Calculated properties

Crystal  System  Theory  Remark  Gibbs energy barrier at 25 °C (largest rise from the reactants or any minimum reached first) [kJ/mol]  Log10 of the Eyring rate per bond in s⁻¹ (25 °C, 1 mol/L of etchant)
Sc–O bond rupture upon HF2⁻ attack on the Sc-silicate model compound Sc(OH)2(H2O)-OSi(OH)3 in aqueous media  with 3 extra explicit water molecules and 1 M etchant, route where the new group first attaches to the metal  LC-ωPBE-D3(BJ)/SMD//B3LYP-D4  this method missed its lab check; the metal has fewer neighbors than in many solids, so may react far more easily than its film; the metal may hold too few waters; ωB97M-V's barriers on metals are below measured ones; forms with a further bridge, which can be much lower, were left out  44.2  5.1